First-principles data

| Formula | Symmetry | Case | Method | Remark | Result | experimental value |
|---|---|---|---|---|---|---|
| Ca₈Te₃SeF₈ | C2/m, No. 12 | on the lattice of Ca8Te3SeH8 | PBEsol | doubtful | hole mass (harmonic mean over directions) 0.509 m_e | - |
| Hf₂ZrSnS₈ | P1, No. 1 | - | rev-vdW-DF2 | - | hole mass (harmonic mean over directions) 0.697 m_e | - |
| MgCd₂ZnTe₄ | Pmm2, No. 25 | - | r²SCAN | - | hole mass (harmonic mean over directions) 0.283 m_e | - |
| Ge₂H₆O₂S | Cmcm, No. 63 | -0.75% uniaxial strain along [010] | MS0 | - | hole mass (harmonic mean over directions) 1.638 m_e | - |
| MgCd₄S₃Te₂ | R3m, No. 160 | on the lattice of MgZn4S3Te2 | PBEsol | doubtful: the gap is so narrow that the bands may be inverted | hole mass (harmonic mean over directions) 0.266 m_e | - |
| zinc-blende MgTe | - | at 3 GPa | BLYP | - | hole mass (harmonic mean over directions) 0.437 m_e | - |
| LaGdGeN₂O₂ | P3m1, No. 156 | - | r²SCAN | - | hole mass (harmonic mean over directions) 2.539 m_e; largest spin moment on one atom 6.754 μB | - |
| KNbO3 | Amm2 | +4.5% shear strain between [001] and [100] | mBJ | doubtful | hole mass (harmonic mean over directions) 1.911 m_e | - |
| CIn4Cl6O | R3m | - | rev-vdW-DF2 | doubtful | hole mass (harmonic mean over directions) 1.039 m_e | - |
| CsPbGeO₃F | P-6m2, No. 187 | - | PBEsol | - | hole mass (harmonic mean over directions) 0.912 m_e | - |
| wurtzite CdSe | P6₃mc, No. 186 | +2.4% uniaxial strain along [1-100] | mBJ | - | hole mass (harmonic mean over directions) 0.490 m_e | unstrained CdSe (wurtzite, P63mc): hole mass = 0.63 m_e (density-of-states, valence band v1) |
| LiZrNO | Pmmn | - | r²SCAN | doubtful | hole mass (harmonic mean over directions) 0.460 m_e | - |